Simulation summary

At the rev-vdW-DF2 level, Ni(CH2CHCH2)Cp adsorbed on Si-terminated NiSi2(111) precovered with 5.2 I per nm² (1.15 nm² cell) shows a shortest bond from adsorbate C to surface Si of 1.93 Å, a longest Ni-C bond length within the adsorbate of 2.15 Å and a longest C-C bond length within the adsorbate of 1.49 Å.
According to rev-vdW-DF2, CCCHCHCC* on TiSi₂(131) (C54 phase, Si/Ti termination, cell with a < b < c) has a shortest bond from adsorbate C to surface Si of 1.89 Å, a shortest bond from adsorbate C to surface Ti of 2.01 Å, a longest C-C bond length within the adsorbate of 1.47 Å and a longest C-H bond length within the adsorbate of 1.10 Å.
According to RPBE, CH₂ on the bare CoSi₂(111) surface, terminated by a complete Si-Co-Si trilayer (molecular adsorption, coverage 0.91 nm⁻²) has a shortest bond from adsorbate C to surface Si of 1.85 Å.
According to rev-vdW-DF2, SiHCH2CHCH2 adsorbed on Si-terminated PtSi(011) (axes b < a < c) has a shortest bond from adsorbate C to surface Si of 1.93 Å, a shortest bond from adsorbate Si to surface Si of 2.46 Å, a shortest bond from adsorbate Si to surface Pt of 2.48 Å, a longest C-C bond length within the adsorbate of 1.55 Å, a C-Si bond length within the adsorbate of 1.94 Å and a Si-H bond length within the adsorbate of 1.50 Å.
According to rev-vdW-DF2, Ni/Si-terminated NiSi(111) with adsorbed CH₂C(NH)NH₂ has a shortest bond from adsorbate C to surface Si of 2.00 Å, a shortest bond from adsorbate N to surface Si of 1.85 Å, a C-H bond length within the adsorbate of 1.10 Å, a C-C bond length within the adsorbate of 1.47 Å, a C-N bond length within the adsorbate of 1.34 Å and a longest N-H bond length within the adsorbate of 1.03 Å.
At the rev-vdW-DF2 level, chd adsorbed on Si-terminated hexagonal MoSi2(10-11) (chd: 1,3-cyclohexadiene) shows a shortest bond from adsorbate C to surface Si of 1.93 Å and a longest C-C bond length within the adsorbate of 1.54 Å.
According to rev-vdW-DF2, Co/Si-terminated CoSi(100) with adsorbed CH₂CH has a shortest bond from adsorbate C to surface Si of 1.88 Å, a shortest bond from adsorbate C to surface Co of 2.05 Å, a longest C-H bond length within the adsorbate of 1.10 Å and a C-C bond length within the adsorbate of 1.41 Å.
According to rev-vdW-DF2, CH2CN adsorbed on Si-terminated IrSi(011) (axes b < a < c) has a shortest bond from adsorbate C to surface Si of 2.06 Å, a shortest bond from adsorbate N to surface Si of 1.94 Å, a C-H bond length within the adsorbate of 1.10 Å, a C-C bond length within the adsorbate of 1.41 Å and a C-N bond length within the adsorbate of 1.18 Å.